crystal  symmetry  system  method  result
Nb6CuPb  Pm-3  -  HSEsol  density of states N(E) averaged over approximately EF ± 0.4 eV 0.962 states/eV per atom
TaNb2WC4  R3m  (11-20) facet, 6.3 Å slab  r2SCAN  work function 4.1 eV